Within DFT-PBEsol, a neutral vacant hafnium site (site 1 of 2) in NbHf3C4 in Cmmm, No. 65 (32-atom supercell) (remark: doubtful: the cell's symmetry or starting geometry may have kept it from a lower structure) is found to have a density of states within about 0.4 eV of the Fermi level of 0.244 states/eV per atom.

The (11-20) face of Ti4SiC2Sb in P-6m2, No. 187 (t_film = 6.2 Å) was studied in DFT-r2SCAN, where its surface energy equals 1.93 J/m².